DFT results

[Zn(C2H7NO)(H2O)4]2+ cation in aqueous media, octahedral, singlet, ligand bound by 1 alcohol OH and 1 amine N, protonated at coordinated alcohol O; ligand, in any protonation state: ethanolamine by B3LYP-D4/C-PCM with no outer waters → bond length from Zn to the ligand's amine N 2.093 Å, bond length from Zn to the ligand's alcohol OH 2.189 Å, shortest bond length from Zn to water 2.125 Å, longest bond length from Zn to water 2.167 Å